1. NbWS2Se2 (space group P-6m2), Sb atom occupying a S lattice site, 1 in 8: r2SCAN+D3(BJ) substitutional energy 2.67 eV
2. In2Ga3AlN6 (space group P3m1), Zn atom occupying an In lattice site (site 2 of 2), 1 in 8: r2SCAN+rVV10 (remark: doubtful: it includes the strain energy of another functional's geometry) substitutional energy 0.72 eV
3. 4H-SiC (space group P6_3mc), N atom occupying a C lattice site (site 1 of 2), under -1.6% of biaxial strain in the (0001) plane, 1 in 16: GGA-PBEsol substitutional energy -0.34 eV
4. Ga2AlAs3 (space group P3m1), Te atom occupying an As lattice site (next to 3 Al and 1 Ga), 1 in 12: PBE+D3(BJ) (remark: doubtful: it includes the strain energy of another functional's geometry) substitutional energy 0.93 eV
5. ordered Cd0.5Zn0.5O (space group P-4m2), Mg atom occupying a Zn lattice site, 1 in 8: r²SCAN substitutional energy -2.47 eV
6. CoNiSi2 (space group Pmc21), Ga substituting for Si (next to 4 Co, 2 Ni and 2 Si), 1 in 16: GGA-PBEsol substitutional energy 0.81 eV
7. ordered MgSe0.25Te0.75 (space group P-4m2), As atom occupying a Se lattice site, 1 in 4: SevenNet-0 (machine-learned potential) substitutional energy 1.67 eV
8. ordered In0.75Ga0.25P (space group P-43m), Pb atom occupying a Ga lattice site, 1 in 4: MACE-MPA-0+D3(BJ) (machine-learned potential) substitutional energy 1.70 eV